Within r2SCAN+rVV10, SiHMe3 adsorbed on bare Cu2O(111) (coverage 0.81 per nm², intact) (remark: at best metastable, as a reacted form is lower in r2SCAN+rVV10) is found to have a d_min(Si_ads-Cu_surf) of 2.75 Å, a d_min(H_ads-Cu_surf) of 1.56 Å, a largest-magnitude change in Si-H bond length on adsorption (signed) of 0.078 Å and a largest-magnitude change in Si-C bond length on adsorption (signed) of -0.010 Å.